Computed values

1. Al2Hf5N3 [R-3m], (10-11) surface: DFT (r2SCAN) surface energy 2.00 J/m²
2. LiPd4Zn8 (100) surface [No. 139]: DFT (r2SCAN) (remark: perhaps lowered by a distortion) surface energy 1.15 J/m²
3. MoN (10-10) surface [No. 194]: DFT (r2SCAN) surface energy 2.22 J/m²
4. C14 VBe2 (11-23) surface: DFT (r2SCAN) surface energy 3.02 J/m²
5. CuGe2As3 (101) surface [No. 9]: r2SCAN+rVV10 surface energy 0.83 J/m²
6. Ba2IrO4 [I4/mmm], (001) surface: DFT (r2SCAN) surface energy 0.42 J/m²
7. TiMo3 (011) surface [No. 71]: DFT (r2SCAN) surface energy 3.03 J/m²
8. trirutile Ta2VO6 (110) surface: DFT (r2SCAN) surface energy 1.15 J/m²
9. FeCo6Ga3 (10-2) surface [No. 11]: DFT (r2SCAN) surface energy 1.86 J/m²
10. VPd2 (110) surface [No. 71]: DFT (r2SCAN) surface energy 1.78 J/m²
11. BiGaO3 [Pcca], (012) surface: DFT (r2SCAN) surface energy 0.65 J/m²
12. La2Zr2O7 (110) surface [No. 227]: DFT (r2SCAN) surface energy 1.34 J/m²